{"compound": "monoclinic BiLaO₂Se", "space_group": "P2₁/m", "system": "+3% uniaxial strain parallel to [001]", "method": "HSE06 hybrid DFT", "calculated electronic band gap [eV]": 2.96}
{"compound": "cubic SnNi₃N", "space_group": "Pm3̄m", "system": "-1.5% (111) biaxial strain", "method": "optB88-vdW", "calculated electronic band gap [eV]": 0.00}
{"compound": "rhombohedral perovskite potassium metaniobate", "system": "+2.4% (112̄0) biaxial strain, out-of-plane dimension fixed", "method": "HSE06 hybrid DFT", "calculated electronic band gap [eV]": 3.89}
{"compound": "tetragonal Mn₂Sr₂OSe₂F₂", "space_group": "I4/mmm", "system": "under 12 GPa", "method": "DFT (PBEsol)", "calculated electronic band gap [eV]": 0.00}
{"compound": "orthorhombic AuW₅", "space_group": "Cmmm", "method": "r2SCAN meta-GGA", "calculated electronic band gap [eV]": 0.00}
{"compound": "orthorhombic As₂Te₂Se", "space_group": "Immm", "measured": "As2Te2Se (amorphous): optical gap 1.2 eV (absorption gap extrapolated to 0 K)", "method": "HISS", "calculated electronic band gap [eV]": 0.00}
{"compound": "trigonal Ga₃InPSb₃", "space_group": "P3m1", "system": "+1% uniaxial strain parallel to [0001]", "method": "rVV10+SOC", "calculated electronic band gap [eV]": 0.00}
{"compound": "Al5N2P2Sb", "space_group": "R3m", "system": "+2.25% uniaxial strain along [11-20]", "method": "DFT-LDA", "calculated electronic band gap [eV]": 0.00}
{"compound": "rhombohedral FeAsF₆", "space_group": "R3̄", "method": "HSE06 hybrid DFT", "remark": "not the ground state", "calculated electronic band gap [eV]": 2.66}
{"compound": "tetragonal Bi₂Co₂VTi", "space_group": "P4̄m2", "system": "at the lattice parameters of TiVCo₂Sb₂", "method": "MS0", "calculated electronic band gap [eV]": 0.00}
{"compound": "γ-calcium orthosilicate", "method": "B1WC", "calculated electronic band gap [eV]": 5.76}
{"compound": "tetragonal InAu₂CuSb₂", "space_group": "P4̄m2", "system": "at the lattice parameters of AgAu₂InSb₂", "method": "TPSS", "calculated electronic band gap [eV]": 0.00}